## bixbyite In2O3, lithium atom occupying an indium lattice site (Li_In), In(C2) site, q = -2, without phonon-carrier scattering
r2SCAN + T-matrix and Boltzmann transport results
remark: this method missed its lab check on dopants that give free carriers; the defect's scattering is probably a little low; the change in the bonds probably reaches beyond the atoms calculated; rough, as an atom is too loosely held to be harmonic
threshold defect concentration (10% decrease in lattice thermal conductivity κ_lat, 300 K): 4.4e+19 per cm³
threshold defect concentration (50% decrease in lattice thermal conductivity κ_lat, 300 K): 7.3e+20 per cm³

## bare W(110), reaction SiH3(NSi2H6) → SiH3* + NSi2H6*, 1.13 nm² cell
optB88-vdW//r2SCAN+rVV10 results
remark: not checked against measurements; other bonds change too
ΔE, separated reactants → adsorbed products: -4.98 eV

## amorphous InGaO_x (In/Ga = 1/1), In atom (bonded to 5 O at 2.07 to 2.30 Å), undefected host, quenched structure no. 1
HSE06 on r2SCAN geometries results
remark: such values missed their lab check, which had only other elements; a learned potential made the glass
¹¹⁵In nuclear quadrupole coupling constant (C_Q): -218 MHz

## amorphous InGaZnO4 of low density (5.24 g/cm³), O atom (bonded to 4 In; 2.92 Å from the defect) at an O vacancy holding two H (charge +2; as one H on metal and a hydroxyl; the missing O was bonded to 2 In and 1 Ga; nearest metals Ga at 1.8 Å, In at 2.3 Å, In at 2.4 Å, Ga at 3.2 Å and In at 3.4 Å)
LAK on r2SCAN geometries results
remark: such values missed their lab check; a learned potential made the glass
¹⁷O quadrupole coupling C_Q (eQV_zz/h): 3.20 MHz

## amorphous organosilicate dielectric (SiCOH) averaging 0.67 methyl groups per silicon atom (simulated as Si27C18O45H54), one Cl2 molecule, diffusion bottleneck in a single cell, its center 1.96 Å from the closest atom of the guest-free glass, closest contact d(Cl–H) = 2.62 Å
r2SCAN+rVV10 results
remark: the glass is a bond-switching model; for the intact gas, which may also react with the glass; a lower path may be missing
hop length: 4.8 angstrom
greatest start-to-end displacement of an atom of the glass matrix in the activated hop: 2.2 angstrom
single-hop migration barrier from the shallower site (coarser settings): 0.05 eV
energy barrier for that single jump from its lower-energy side at coarser settings: 0.63 eV

## substitutional N at the O site in a-InGaZnO with In:Ga:Zn = 1:2:1, O site coordinated by one Zn (1.99 Å), two In (2.16, 2.23 Å) and one Ga (2.18 Å) in the pristine host, Fermi level at CBM, relative to ½N2 and ½O2
HISS results
remark: a learned potential made the glass; not checked against measurements, and a related check on crystals missed; a single hole may be bound too weakly; one site in one model
energy required to form the defect in charge state 0: 4.65 eV

## decomposition of adsorbed Al(C2H5)Br to adsorbed AlBr and adsorbed C2H5 on Al/Sc-terminated Al3Sc(111)
harmonic transition-state theory on optB88-vdW//rev-vdW-DF2 results
remark: the same calculation in rev-vdW-DF2 missed its lab check on barriers
log10(k1/s⁻¹), forward step, T = 200 °C: 0.0
log10(k1/s⁻¹), forward step, T = 300 °C: 2.0
log10(k1/s⁻¹), forward step, T = 400 °C: 3.5
log₁₀(k_−1/s⁻¹), reverse step, per site with θ = 1 for each reacting adsorbate, T = 300 °C: 6.1

## gaseous PEt2⁻, singlet, anion of: diethylphosphorus
ωB97X-D3(BJ) results
distance between the central P atom and a coordinating C atom: 1.881 angstrom
C–P–C angle: 99 degrees